First-principles data

PBE0-D3(BJ)//ωB97X-D3(BJ) predicts that the gas-phase reaction Ir(acac)(cod) + HCOOH → Ir(HCOO)(cod) + acacH (Hacac: acetylacetone (enol), acac: acetylacetonate, cod: 1,5-cyclooctadiene) (remark: the same calculation in ωB97M-V missed its lab check on transition metals' reaction enthalpies) has a reaction enthalpy at 298 K of 48.5 kJ/mol.

HSE06 hybrid DFT gives a nearest-neighbor Ti$_{\mathrm{Hf}}$–V$_{\mathrm{O}}$ pair in ferroelectric orthorhombic HfO$_{2}$ (charge -1, spin 1/2, on the O site with 4 Hf at a mean 2.18 Å, about C1 symmetry, nucleus: O with 1 Ti at 2.09 Å and 3 Hf at 2.15 to 2.27 Å, 2.09 Å from the atom with the most spin) (remark: the electron may be partly the host's own) a principal ¹⁷O hyperfine value (smallest in size) of -0.19 MHz, a principal ¹⁷O hyperfine value (middle in size) of 3.84 MHz, a principal ¹⁷O hyperfine value (largest in size) of 5.32 MHz and a core-polarization part of the isotropic ¹⁷O hyperfine coupling of -0.34 MHz.

r2SCAN+rVV10//rev-vdW-DF2 gives the reaction HBr* → Br* + H* on Si/Ti-terminated C54-TiSi2(131) (axes a < b < c) (remark: the same calculation in rev-vdW-DF2 missed its lab check; probably too high; no saddle, as the path falls straight to the products; the top lies below the separated reactants or products) an energy of the proposed path's top above the adsorbed reactant of -0.12 eV and an energy of the proposed path's top relative to the gas-phase reactant of -0.85 eV.

r2SCAN molecular dynamics gives the recoil ejection of Si(NH3) from the surface of HCl-modified β-Si$_{3}$N$_{4}$(0001) (6.0 NH$_{2}$ and 6.0 NH per nm², plus 0.7 added HCl per nm²) (COM kick to Si(NH$_{3}$) along the outward normal, E$_{recoil}$ = 33.18 eV, 3 Si-N bonds to slab, group's Si at depth 2.70 Å from topmost atom, A$_{cell}$ = 1.50 nm², T = 0 K, one run) a gain in potential energy (at 4.5 fs) of 2.52 eV, a gain in potential energy (at 9 fs) of 6.56 eV, a gain in potential energy (at 14.26 fs) of 10.38 eV, a gain in potential energy (at 19.35 fs) of 12.61 eV, a gain in potential energy (at 25.39 fs) of 13.70 eV and a gain in potential energy (at 31.32 fs) of 14.24 eV.

HSE06 on r2SCAN geometries predicts that an O atom (bonded to 1 In and 3 Zn; 2.86 Å from the defect) at an O vacancy (charge 0; the missing O was bonded to 2 In and 2 Zn; nearest metals Zn at 1.5 Å, Zn at 1.6 Å, In at 2.3 Å, In at 2.6 Å and Zn at 2.9 Å) in amorphous In-Zn oxide (In:Zn = 1:2) (remark: such values missed their lab check; a learned potential made the glass) has a quadrupole coupling C_Q of ¹⁷O of -2.68 MHz.

transition-state theory on RPBE//r2SCAN+rVV10 predicts that the reaction O-H* + SiCl4 → O-SiCl3* + HCl (first ligand exchange) on chlorinated α-Al$_{2}$O$_{3}$(0001) surface: 5.1 terminal Cl per nm², 5.1 bridging OH per nm² (1.37 nm² surface cell) (remark: r2SCAN+rVV10 missed its lab check on barriers) has a log10 of the rate of crossing the barrier in s⁻¹ (from the gas at 1 Torr, per free site, 100 °C) of -57.9, a log10 of the rate of crossing the barrier in s⁻¹ (from the gas at 1 Torr, per free site, 200 °C) of -45.6, a log10 of the rate of crossing the barrier in s⁻¹ (from the gas at 1 Torr, per free site, 300 °C) of -37.5 and a log10 of the rate of crossing the barrier in s⁻¹ (from the gas at 1 Torr, per free site, 400 °C) of -31.8.

PBEsol ΔSCF on r2SCAN+rVV10 geometries predicts that an N atom (bonded to H and 2 C, and to Cu of the surface) of intact adsorbed HNEt2 on bare Cu(111) (coverage 1.14 per nm²) (remark: not checked against measurements) has a core-level N 1s binding-energy shift (relative to N bonded to H and 2 C in gaseous HNEt2, after adding the adsorbate-free surface's work function) of -0.04 eV.

CCSD(T)//ωB97X-D3(BJ) predicts that the gas-phase dissociative ionization e⁻ + SnMe2(tBu) → SnMe2 + tBu⁺ + 2 e⁻ (remark: not checked against measurements) has a thermochemical threshold energy at 0 K of 8.17 eV.